Simulation summary

CH3 adsorbed on Ru(0001) precovered with 1.3 dmbd per nm², 1.59 nm² cell, dmbd: 2,3-dimethylbutadiene | rev-vdW-DF2 | shortest bond from adsorbate C to surface Ru 2.27 Å | C-H bond length within the adsorbate 1.13 Å